| Compound | Space group | System | Method | Remark | Result |
|---|---|---|---|---|---|
| Tl2IBr | P4/mmm | - | PBEsol | - | harmonic mean of the directional hole effective masses 0.285 m₀; Voigt–Reuss–Hill shear modulus 7.31 GPa; Hill-averaged Young's modulus 19.46 GPa; single-crystal elastic constant C11 29.45 GPa; single-crystal elastic constant C12 23.30 GPa |
| HfZr3O8 | Pmmm | on the lattice of HfTi3O8 | vdW-DF-C09 | - | harmonic mean of the directional hole effective masses 1.742 m₀ |
| VTaLi$_{2}$O$_{6}$ | R3 | +1% uniaxial strain parallel to [0001] | optB88-vdW | - | harmonic mean of the directional hole effective masses 2.063 m₀; elastic strain energy -0.243 meV/atom; σ$_{uniaxial}$ (tensile > 0) 1.834 GPa |
| NiMgKO$_{6}$I | P312 | +1.2% isotropic strain within the (0001) plane | PBEsol | doubtful | harmonic mean of the directional hole effective masses 3.775 m₀ |